Computed values

GGA-PBEsol predicts that a neutral N interstitial in NbW2CN2 (C2) (24-atom cell, from the pure elements) has a ΔEf of 4.29 eV.

HSE06@PBE gives SiO₂ (C2) a computed widest gap in the density of states around EF of 7.610 eV and a computed occupied-unoccupied gap of 7.610 eV. As measured, SiO2 (amorphous, fused silica) has a band gap of 8.9 eV.

r2SCAN+D3(BJ) predicts that Sc₂AlN₃ (Immm) has a bulk modulus of 230 GPa.

PET-OMat-S (machine-learned potential) gives Zr substituting for Sc (site 1 of 2) in LuSc3N4 (R-3m) (1 in 12) a substitution energy of -0.32 eV.

GGA-PBEsol gives a phosphorus-for-carbon substitution in Zr₄Al₂CN (P3̄m1) (substituted fraction x = 1/4) a cell length a of 3.297 Å, a lattice parameter c of 14.35 Å, a mean dopant-site bond length (CN = 6) of 2.427 Å and an atomic volume change ΔΩ/Ω0 of 2.028 %.

PBE+D3(BJ) gives a sheet of NbS2 (P63/mmc) (1 layer) a cleavage energy Ecl of 0.59 J m⁻².

r²SCAN gives YSc2AlN4 (Cm) a cell length a of 10.52 Å, a lattice parameter b of 3.163 Å and a lattice parameter c of 5.651 Å.

GGA-PBEsol predicts that the (0001) surface plane of hexagonal close-packed Pd (13.9 Å thick film) has a N(E) within ~0.2 eV of EF of 2.411 states/eV per atom.